Simulation summary

Within GGA-PBEsol, a 5-atom Au cluster on the bare TiN(100) surface (adsorption only, no surface reaction) (remark: the same calculation in r2SCAN+rVV10 missed its lab check; a larger cell may hold a lower, longer shape) is found to have an energy of the heaped or upright form less the flat-lying form of 0.79 eV. one S atom on free-standing graphene with a six-atom hole (one ring) whose 6 rim atoms are replaced by N was studied in r2SCAN+rVV10 (remark: r2SCAN+rVV10 missed the one such barrier measured; the atom falls into the opening, which then holds it), where its penetration barrier through the sheet from the landing site equals 0.00 eV. Within ωB97M-V//ωB97X-D3(BJ), the gas-phase dissociation ZrI4⁻ → ZrI3 + I⁻ (remark: not checked against measurements) is found to have a dissociation energy D_0 of 2.59 eV. the reaction GeH(SiH3)(OH)-H + F⁻ (Ge-H cleavage, aqueous, SiGe cluster model) (3 additional explicit H₂O, etchant at 1 mol L⁻¹, associative reaction path) was studied in ωB97M-V/SMD//B3LYP-D4 (remark: this method missed its lab check; rough, as its top isn't a saddle; ωB97M-V's barriers for Ge and SiGe are far above those from measured etch rates), where its Gibbs energy of activation at 25 °C taken as the largest increase from the reactants or any preceding minimum equals 148.7 kJ/mol, its log10(k_Eyring/s⁻¹) per bond at 25 °C with 1 mol/L etchant equals -13.3 and its log10 of the bimolecular Eyring rate constant per bond (L mol⁻¹ s⁻¹, 25 °C, dilute limit) equals -13.3. diffusion of the Al self-interstitial along the metastable form of the coincidence interface of IrAl(110) with O-terminated α-quartz SiO2(0001) (10:6 lattice match, 0° rotation, strains of 1.4% and -0.6% in SiO2) was studied in GGA-PBEsol (remark: the same calculation in r2SCAN missed its lab check; an idealized interface; the clean interface may be only metastable), where its [001] migration barrier equals 1.85 eV, its [1-10] migration barrier equals 1.97 eV, its excess migration barrier over bulk for the easiest direction equals 1.34 eV and its migration barrier in the easiest direction minus the bulk's, plus the segregation energy equals -9.16 eV. Within transition-state theory on ωB97M-V//PBE0-D3(BJ), the gas-phase reaction PH2(tBu) + NH3 → PH(tBu)(NH2) + H2 (remark: not checked against measurements; the barrier from the reactants' complex may be much higher) is found to have a log10 of the effective first-order rate constant in s⁻¹ for 100 Pa of coreactant at 200 °C of -25.5, a log10 of the effective first-order rate constant in s⁻¹ for 100 Pa of coreactant at 300 °C of -20.7 and a log10 of the effective first-order rate constant in s⁻¹ for 100 Pa of coreactant at 400 °C of -17.3. a regular silicon-silicon bond near the interface of SiO2 on Si0.5Ge0.5(001) biaxially strained to match silicon (1.4 Å into the Si0.5Ge0.5 from interface 1, at a site bonded to 1 Ge + 1 O + 2 Si) was studied in HSE06 hybrid DFT (remark: one site in one model; this method missed its lab check), where its isotropic Ge-73 hyperfine coupling constant of the atom with the largest spin density, charge state -1 equals -149.3 MHz. Within r2SCAN+rVV10//rev-vdW-DF2, the bond-breaking step H2O* → OH* + H* on bromine-precovered molybdenum (110), 6.2 Br nm⁻² (1.12 nm² of surface per periodic cell) (remark: not checked against measurements) is found to have a ΔE_r (each adsorbed species calculated separately) of -1.28 eV. Within rev-vdW-DF2, Ti(CH3CH(CH3)O)(CH3C(CH3)O) adsorbed on Si/Ti-terminated Ti5Si3(0001) (remark: the program warned about an electronic state) is found to have a maximum Ti-O bond length within the adsorbate of 2.04 Å and a carbon–oxygen bond length in the adsorbate of 1.45 Å. An In atom (bonded to 6 O at 2.11 to 2.27 Å) in amorphous oxide of In and Zn in the atomic ratio 2:1 (quenched, defect-free, sample ID 1) was studied in r2SCAN with semicore states (remark: such values missed their lab check, which had only other elements; a learned potential made the glass), where its ¹¹⁵In C_Q equals 218 MHz. Within r2SCAN+rVV10, acetone adsorbed on Si(100)-(2×1), with one H on each dimer atom (molecular adsorbate, areal density 0.85 nm⁻²) (remark: not checked against measurements; at best metastable, as a reacted form is lower in r2SCAN+rVV10) is found to have a ΔE_ads (negative means binding) of -0.36 eV. Within ωB97M-V/SMD//B3LYP-D4, the third intermediate in the aqueous cleavage of the Si-Ge bond of SiHF2-GeH3 (a cluster model of SiGe) by HF2⁻ (3 further explicit waters, etchant at 1 mol/L, associative path; at this point: with the bond broken and a new group on the center) is found to have an IAO-derived charge of the silicon center of 1.81 e and a partial charge on the leaving germanium from intrinsic atomic orbital analysis of -0.32 e.